Simulation summary

* monoclinic C9H3Cl3N4O5 in P21: r2SCAN with spin–orbit coupling hole-band spin splitting 0.00 meV, magnitude of the conduction-band spin splitting 0.00 meV
* BaTeSe3 in Pnma: r2SCAN with spin–orbit coupling hole-band spin splitting 0.00 meV, valence-band spin-splitting constant 0.00 eV Å, magnitude of the conduction-band spin splitting 0.00 meV, CB spin-splitting coefficient α 0.00 eV Å
* lithium oxybromide antiperovskite: r2SCAN with spin–orbit coupling hole-band spin splitting 0.00 meV, valence-band spin-splitting constant 0.00 eV Å, magnitude of the conduction-band spin splitting 0.00 meV, CB spin-splitting coefficient α 0.00 eV Å
* claudetite I (arsenic trioxide): r2SCAN with spin–orbit coupling hole-band spin splitting 0.00 meV, valence-band spin-splitting constant 0.00 eV Å, magnitude of the conduction-band spin splitting 0.00 meV, CB spin-splitting coefficient α 0.00 eV Å
* tetragonal Sr4CaAu2O8 in I4/mmm: r2SCAN with spin–orbit coupling hole-band spin splitting 0.00 meV, valence-band spin-splitting constant 0.00 eV Å, magnitude of the conduction-band spin splitting 0.00 meV, CB spin-splitting coefficient α 0.00 eV Å
* CsYCd2Br8 in C2/m: r2SCAN with spin–orbit coupling hole-band spin splitting 0.00 meV, valence-band spin-splitting constant 0.00 eV Å, magnitude of the conduction-band spin splitting 0.00 meV, CB spin-splitting coefficient α 0.00 eV Å
* trigonal Fr2KAt3 in P-3m1: r2SCAN with spin–orbit coupling hole-band spin splitting 0.00 meV, valence-band spin-splitting constant 0.00 eV Å, magnitude of the conduction-band spin splitting 0.00 meV, CB spin-splitting coefficient α 0.00 eV Å
* kappa-Ga2O3 in Pna21: r2SCAN with spin–orbit coupling hole-band spin splitting 1 meV, magnitude of the conduction-band spin splitting 0.00 meV
* cubic LaRhZn4 in F-43m: r2SCAN with spin–orbit coupling hole-band spin splitting 29 meV, magnitude of the conduction-band spin splitting 79 meV
* copper(I) bromide-IV in P4/nmm: r2SCAN with spin–orbit coupling hole-band spin splitting 0.00 meV, valence-band spin-splitting constant 0.00 eV Å, magnitude of the conduction-band spin splitting 0.00 meV, CB spin-splitting coefficient α 0.00 eV Å
* monoclinic silica in C2/m: r2SCAN with spin–orbit coupling hole-band spin splitting 0.00 meV, valence-band spin-splitting constant 0.00 eV Å, magnitude of the conduction-band spin splitting 0.00 meV, CB spin-splitting coefficient α 0.00 eV Å
* orthorhombic KRhGeO4 in Imma: r2SCAN with spin–orbit coupling hole-band spin splitting 0.00 meV, valence-band spin-splitting constant 0.00 eV Å, magnitude of the conduction-band spin splitting 0.00 meV, CB spin-splitting coefficient α 0.00 eV Å